## hexagonal Ga4Co2Zr3 (space group No. 174)
PBEsol results
DOS within ~0.4 eV of EF: 0.562 states/eV per atom

## Mo2Ga2C (space group P63/mmc)
LDA results
DOS within ~0.4 eV of EF: 0.405 states/eV per atom